DFT results

Crystal & Space group & System & Method & Remark & Result \\
\hline
rhombohedral VPd3 & R-3m & - & DFT (PBEsol) & - & total magnetic moment per atom 0.3 μ_B/atom \\
orthorhombic silicon ditelluride & Ibam & (001) biaxial strain, ε = +1.5% & vdW-DF-cx & without LO-TO splitting & highest Γ-point phonon frequency 395 cm^-1 \\
tetragonal CeSnO4 & P4/mmm & (001) biaxial strain, ε = -1.5% & hybrid DFT (HSE06) & - & softest optical mode frequency at q = 0 (negative if unstable) -275.2 cm^-1 \\
monoclinic NiPdAg2O4 & P2/m & - & DFT (PBEsol) & - & K0 134 GPa \\
Fe4PdPt3 & C222 & - & DFT (r2SCAN) & - & mean bond length at the Pd site for 12-fold coordination 2.700 Å \\
hexagonal germanium diselenide & P63mc & - & LDA (VWN) & - & N(E) within ~0.2 eV of EF 0.349 states/eV per atom \\
L12 TiCo3 & Pm-3m & (110) biaxial strain, ε = +2.4% & WC & - & total magnetic moment per atom 0.7 μ_B/atom \\
monoclinic Lu2AlGaN4 & C2/m & - & DFT (LDA) & doubtful & electron effective mass m* 0.33 m₀ \\
tetragonal LiCa2AsO & P4/mmm & - & PBEsol+D3 & - & computed direct gap Eg,dir 0.316 eV \\
PbS2 & I4/mcm & - & PET-MAD-S 1.6 (machine-learned potential) & - & ΔEf -0.4 eV atom⁻¹ \\
tetragonal CaAg2In & P4/mmm & - & DFT (LDA) & doubtful & mean Fermi velocity ⟨vF⟩ 7.468 10⁵ m/s \\
orthorhombic YAlB & Cmcm & - & DFT (PBEsol) & - & average volume per atom 17 Å^3/atom \\
Al3GaPAsSb2 & Amm2 & - & DFT (r2SCAN) & - & average volume per atom 25 Å^3/atom \\
Cu2MnZrS4 & Fmm2 & - & WC & - & total magnetic moment per atom 0.0 μ_B/atom \\
rhombohedral TlAlPAs & R3m & - & DFT (r2SCAN) & without LO-TO splitting & highest Γ-point phonon frequency 414 cm^-1 \\
orthorhombic PbZn3Se2Te2 & Amm2 & in the unit cell of PbCd3Se2Te2 & GW (G₀W₀@HSE06) & - & computed direct gap Eg,dir 2.110 eV \\
NiPt2Zn & P4/mmm & - & DFT (PBEsol) & - & crystallographic density Dx 15.98 g/cm^3; average nearest-neighbor distance 2.629 Å; unit-cell parameter a 3.882 Å; length of lattice vector c 3.546 Å; average nearest-neighbor distance at the 12-coordinate Pt site 2.668 Å \\
hexagonal CuYGe & P63mc & - & DFT (PBEsol) & - & K0 95 GPa \\
trigonal Pt7Ni2 & P-31m & under 7.5 GPa pressure & HSEsol & - & N(E) within ~0.2 eV of EF 0.487 states/eV per atom; spin polarization near the Fermi level -4.48 %; largest local magnetic moment (spin contribution) 1.427 Bohr magnetons \\
rhombohedral PtNi & R-3m & - & DFT (PBEsol) & - & average volume per atom 13 Å^3/atom \\
Cu3Au-type Ni3Sn & - & (001) biaxial strain, ε = +1.5% & DFT (r2SCAN) & - & softest optical mode frequency at q = 0 (negative if unstable) 137.5 cm^-1 \\
In3P2As & P-3m1 & -0.5% uniaxial strain along [0001] & optB88-vdW & - & N(E) within ~0.2 eV of EF 0.513 states/eV per atom \\
rhombohedral ScInSSe & R3m & - & DFT (r2SCAN) & - & stiffness matrix element C13 11.15 GPa; stiffness matrix element C33 54.36 GPa; stiffness matrix element C44 11.95 GPa; ν_VRH 0.244; polycrystalline P-wave velocity 3.591 km s⁻¹; transverse sound velocity vt of the polycrystalline aggregate 2.089 km s⁻¹ \\
tetragonal Cd2YSnN & P4/mmm & - & DFT (PBEsol) & - & ΔEf -0.3 eV atom⁻¹ \\